Crystal; Space group; Case; Theory; Remark; Result; measured
Sn2Ge2SSe3; Pm; sheet, 1 layer; HSE06@PBE; -; calculated band gap 1.18 eV; -
C49 hafnium digermanide(001); -; 5.6-Å-thick slab; GGA-PBE; -; density of states within about 0.2 eV of the Fermi level 0.467 states/eV per atom; -
monoclinic CuAl6(100); C2/m; 13.3-Å-thick slab; GGA-PBE; -; surface energy 0.98 J/m2; -
trigonal HgZnS2; P3m1; In substituting for Hg (In_{Hg}) (site 1 of 2), 1 out of 8; GGA-PBEsol; -; "lattice constant a 3.945 Å; lattice constant c 13.28 Å; mean distance from the doped site to its 4 nearest neighbours 2.480 Å; change in volume per atom 0.599 %"; -
B2 muriate of potash; -; O substituting for Cl (O_{Cl}), 1 out of 16; r2SCAN meta-GGA; -; "net spin moment of the cell 0.998 μB; largest spin moment on one atom 0.772 μB"; -
4H hexagonal metallic silver(10-10); -; 7.6-Å-thick slab; GGA-PBE; -; work function 4.47 eV; Ag (Fm-3m): work function = 4.64 eV
orthorhombic CdSb (cadmium monoantimonide); Pbca; (001) facet, 8.7-Å-thick slab; GGA-PBEsol; -; surface energy 0.34 J/m2; -
rhombohedral Cd2HgZn2S5(11-20); R3m; 4.0-Å-thick slab; HSE03; -; electron affinity 3.57 eV; -
tetragonal RuNiAl2(110); P4/mmm; 6.3-Å-thick slab; GGA-PBEsol; -; work function 4.87 eV; -
Hg2Zn3S4Se; R3m; (11-20) surface, 4.0 Å film; PET-MAD-S 1.6 (machine-learned potential); -; surface energy 0.28 J/m2; -
CsB3C5; Amm2; -; DFT-LDA; doubtful; density of states within about 0.4 eV of the Fermi level 0.179 states/eV per atom; -
scheelite-type calcium selenate; -; -; PET-OMAD-S (machine-learned potential); -; volume 12.3 Å³/atom; -